DFT (r2SCAN) gives trigonal PtNiSi (No. 156) (uniaxially strained by +2.4% along [1-100]) an average DOS within approximately ±0.2 eV of the Fermi level of 0.380 states/eV per atom, a direction-averaged ωp of 5.374 eV, a direction-averaged ρλ of 11.40 10⁻¹⁶ Ω m², a strain energy per atom of 4.359 meV per atom and a tension-positive uniaxial stress of 4.294 GPa. hybrid DFT (HSE06) gives monoclinic CoInSi (No. 11) (+3% (010) biaxial strain) (remark: without LO-TO splitting) a highest phonon wavenumber at q = 0 (without LO–TO splitting) of 415 cm^-1. DFT (PBEsol) gives orthorhombic TaMo5 (No. 65) (at a pressure of 10 GPa) a min. optical phonon freq. at Γ (imag. as negative) of 171.1 cm^-1. rVV10 predicts that orthorhombic SiS (No. 36) has an a of 3.356 Å, a lattice parameter b of 13.45 Å, a lattice parameter c of 3.974 Å, a volumetric mass density of 2.227 g/cm^3, a mean distance to the closest neighbouring atom of 2.180 Å and a Si–neighbour distance averaged over the 4 closest atoms of 2.282 Å. As measured, SiS (phase not stated) has a density of 1.853 g/cm³ (288 K). DFT (PBEsol) predicts that tetragonal Mg2ScSn (No. 123) (at a pressure of 6 GPa) has a min. optical phonon freq. at Γ (imag. as negative) of 161.8 cm^-1. rVV10 predicts that rhombohedral ordered Cd0.5Hg0.5Se (No. 160) has a min. optical phonon freq. at Γ (imag. as negative) of 16.22 cm^-1. DFT (r2SCAN) predicts that trigonal ordered Cd0.2Zn0.8Te (No. 156) (remark: without LO-TO splitting) has a highest phonon wavenumber at q = 0 (without LO–TO splitting) of 200 cm^-1. DFT (r2SCAN) predicts that rhombohedral MgIn2HfO6 (No. 146) has a volumetric mass density of 7.262 g/cm^3, a mean distance to the closest neighbouring atom of 2.067 Å, an a of 5.390 Å, a lattice parameter c of 14.41 Å and an In–neighbour distance averaged over the 6 closest atoms of 2.197 Å. PBEsol+D3 predicts that tetragonal Li2BaTe2 (No. 139) has a directional harmonic mean hole mass ⟨1/mh*⟩⁻¹ of 0.427 m_e. TASK predicts that trigonal InAl5As3Sb3 (No. 156) ((11-20) biaxial strain, ε∥ = -1.5%, ε⊥ = 0) has a theoretical lowest direct band-gap energy E_dir of 1.626 eV. hybrid DFT (HSE06) predicts that orthorhombic Mg2CdSc6Hg3 (No. 65) has a ΔEf of -0.4 eV/atom. DFT-LDA predicts that monoclinic SnCl2 (No. 12) ((100) biaxial strain, ε∥ = +2.4%, ε⊥ = 0) has a min. optical phonon freq. at Γ (imag. as negative) of 26.18 cm^-1.